First-principles data

Crystal, Symmetry, Case, measured, Method, Remark, Result
GdO16ReZr6, I422, -, -, r2SCAN meta-GGA, -, volumetric mass density 7.06 g/cm3; cohesive energy 7.15 eV per atom
Ag2CaO4Ti, C2/c, -, -, HSE06 hybrid DFT, -, average volume per atom 14.1 A^3/atom
MgN2Zr, R-3m, -, -, r2SCANh, -, net magnetization 0.00 Bohr magnetons per atom
Hf2N3Y, P-3m1, -, -, DFT (PBEsol), -, rigidity modulus 170 GPa; tensile modulus 413 GPa
Cl6In8S5Se, P31m, -, -, r2SCAN+rVV10, -, bulk modulus B0 24 GPa
(0001)-oriented AlCoO3 surface, R-3, without spin polarization, -, r2SCAN meta-GGA, -, surface formation energy 2.45 J/m2
Al3I6Sb, P2_1, -, -, r2SCAN+rVV10, -, net magnetization 0.00 Bohr magnetons per atom
Cu2Mo4O13, P2/c, -, -, r2SCAN meta-GGA, -, net magnetization 0.00 Bohr magnetons per atom
Mo4N5, P6_3mc, -, -, r2SCAN meta-GGA, -, E_f -0.44 eV per atom
ZrSiO4, I41/amd, interstitial H, -, r2SCAN meta-GGA, -, Eb of one added H atom -3.15 eV; volume change on inserting one H atom 5.6 Å³; total magnetic moment of the cell with one extra H atom relative to the pristine cell 1 μ_B
Ag3Au5In, C2/m, -, -, r2SCAN meta-GGA, -, E_f -0.07 eV per atom
Ba4Hf3MgO11, Pmmm, -, -, r2SCAN meta-GGA, -, rigidity modulus 80 GPa; tensile modulus 204 GPa
Sc2RuSn, Fm-3m, -, -, r2SCAN meta-GGA, -, rigidity modulus 30 GPa; tensile modulus 82 GPa
BCPSi, P3m1, -, -, HSE06 with spin-orbit coupling, -, minimum direct gap minus fundamental gap from HSE06 with spin-orbit coupling 1.95 eV; Eg(HSE06) − Eg(HSE06+SOC) 0.02 eV
Ga2Si2O7, C2/m, -, -, r2SCAN meta-GGA, -, net magnetization 0.00 Bohr magnetons per atom
Be6Hg32RuSbSe40, P2, -, -, r2SCAN+rVV10, -, net magnetization 0.00 Bohr magnetons per atom
CrGaS3, P31c, -, -, r2SCAN+rVV10, the magnetic order is undecided, largest atomic magnetic moment 2.77 μ_B; volume magnetization μ0M 0.35 T; energetic preference for ferromagnetism over the lowest-lying alternative ordering 0.0 meV per magnetic atom
Li7BiS2, C2/m, -, -, r2SCANh, -, calculated VBM–CBM gap 2.11 eV
GeScSe, P4/nmm, -, -, r2SCAN+rVV10, -, volumetric mass density 5.61 g/cm3; signed distance to the hull of all other phases (positive above) 118 meV atom⁻¹; cohesive energy 4.87 eV per atom; total DOS at the Fermi energy 0.35 per eV per atom
SiTe4Y2, R-3m, -, -, r2SCAN+D4, -, net magnetization 0.00 Bohr magnetons per atom
rock-salt PbTe, Fm-3m, -, "smallest direct gap 0.32 eV (rocksalt, 300 K, direct), band gap 0.31 eV (direct)", HSE06 hybrid DFT, -, calculated minimum direct band gap 1.20 eV; calculated band gap in the presence of spin-orbit coupling 0.25 eV
(010)-oriented Bi2PdPtSb2 surface, P2_1, -, -, r2SCAN meta-GGA, -, surface formation energy 0.63 J/m2
ThS2, P-3m1, element: S, -, r2SCAN+D4, -, surface sulfur vacancy formation energy 5.16 eV
O53Ta2Ti24, C2, "V_O^{0} center, at the O-rich extreme", -, r2SCAN+U, -, E_form 0.61 eV